Simulation summary

crystal & symmetry & functional & mixing enthalpy with respect to Pmm2 InGa$_{5}$Sb$_{3}$As$_{3}$ and Pmm2 InGa$_{5}$Sb$_{3}$Bi$_{3}$ [meV per atom] \\
\hline
InGa$_{5}$Sb$_{3}$BiAs$_{2}$ & #6 & DFT (PBEsol) & 5.647 \\